{"compound": "the third transition state in the aqueous cleavage of the Si-H bond of Si-H at a corner of a ten-atom cage cut from silicon and capped with H, as on a (111) face (a cluster model of silicon) by OH⁻ with N(CH3)4⁺", "system": "3 further explicit waters, etchant at 1 mol/L, its parts already together, associative path; at this point: H transfer", "method": "ωB97M-V/SMD//B3LYP-D4", "net atomic charge of the silicon centre from intrinsic atomic orbitals [e]": 0.56, "intrinsic atomic orbital (IAO) charge of the departing hydrogen [e]": -0.44}
{"compound": "reaction ScCp3* + H* → ScCp2* + CpH* on Sc/Si-terminated ScSi(010) (axes c < a < b)", "method": "optB88-vdW//rev-vdW-DF2", "remark": "the same calculation in rev-vdW-DF2 missed its lab check; an adsorbate's ring lies on the surface, and has nearly left its metal; the barrier may be far too high, as the path may not begin at the reactant's lowest pose; only an estimate, as no saddle converged", "Ea relative to separately adsorbed reactants [eV]": 0.95}
{"compound": "CH₂OH* on Ru(101̄5) at an acac precoverage of 1.8 nm⁻²", "system": "1.69 nm² cell, acac: acetylacetonate", "method": "rev-vdW-DF2", "remark": "this method missed its lab check on clean surfaces", "E_form (ref. CH₄(g), H₂O(g), H₂(g)) [eV]": 0.17}
{"compound": "gas-phase reaction Ti(iBu)(OMe)3 → Ti(OMe)3 + iBu", "method": "a collision-limit estimate on ωB97M(2)//PBE0-D3(BJ)", "remark": "not checked against measurements", "maximum possible log10 k∞ at 200 °C, k∞ in s⁻¹": -4.6, "maximum possible log10 k∞ at 300 °C, k∞ in s⁻¹": -0.1, "maximum possible log10 k∞ at 400 °C, k∞ in s⁻¹": 3.0}